Simulation summary

Calculations on a neutral manganese monovacancy (8-fold site) in Fe1 Mn1 Si1 (P3m1, #156) (36-atom cell, from the pure elements) with optPBE-vdW (remark: not the ground state; doubtful: it includes the strain energy of another functional's geometry) yield a formation energy of 1.22 eV.
Calculations on a neutral manganese-on-iridium antisite defect in Ir1 Mn3 (Pm-3m, #221) (32-atom cell, Mn-rich) with MACE-MPA-0 (machine-learned potential) yield a formation energy of -0.01 eV.